Simulation summary

| Formula | Case | Functional | Remark | Reactive adsorption energy from the gas (negative if exothermic) [eV] |
|---|---|---|---|---|
| AlMe3 adsorbed on α-quartz SiO2(0001) with 9.7 F per nm² | coverage 0.70 per nm², reacted: split into AlC2H6F (with F from the surface, on F) and CH3 (on Si), 1 Al-C bond opened | RPBE-D3//r²SCAN+rVV10 | not checked against measurements; counts from the monomer, though the vapour can be largely dimers; other products may be lower | -1.16 |
| N2O on Si(100)-(2×1) where every dimer carries one NH2 on one atom and one H on the other, the NH2 always on the same side of the row | coverage 0.85 per nm², reacted: split into N2 (unbound) and O (on Si), 1 N-O bond opened | RPBE-D3//r²SCAN+rVV10 | not checked against measurements; other products may be lower | -4.40 |
| SiMe3Cl adsorbed on bare monoclinic HfO2(001) | coverage 0.95 per nm², reacted: split into SiC3H9 (on O) and Cl (on Hf), 1 Si-Cl bond opened | HSE06-D3//r²SCAN+rVV10 | not checked against measurements; the surface is metastable, as it has a lower form; other products may be lower | -3.29 |
| N atom adsorbed on the amorphous Al2O3 surface at 7.2 OH/nm² | coverage 0.90 per nm², reacted: NH (with H from the surface, on O) | rev-vdW-DF2//r²SCAN+rVV10 | not checked against measurements; one small patch, and a learned potential made the glass; the surface is metastable, as it has a lower form; other products may be lower | -2.56 |